We ran RPBE at r²SCAN's lattice on Mn on Ga's site next to interstitial Be in wurtzite GaN [P63mc] (charge +1, Cs symmetry) and found that its mean Be–N distance (defect Be to 3 N neighbours) is 1.686 Å.